Computed values

1. CH(ads) on (Al,Rh)-terminated RhAl(110) with Al(CH3)(ads) already present at 5.9 nm⁻², A = 1.01 nm²: rev-vdW-DF2 (remark: an adsorbed state may be short-lived) smallest bond length between C of the adsorbate and Al of the surface 1.91 Å, smallest bond length between C of the adsorbate and Rh of the surface 2.15 Å, internal C-H bond length of the adsorbate 1.10 Å
2. CH3C(CH2)NC(CH3)NCH(CH2)CH2 adsorbed on the (100) facet of NiAl with Al as the terminating layer: rev-vdW-DF2 smallest bond length between C of the adsorbate and Al of the surface 2.04 Å, smallest bond length between N of the adsorbate and Al of the surface 1.90 Å, longest C-C bond length in the adsorbate 1.55 Å, max. C-N bond length (adsorbate) 1.52 Å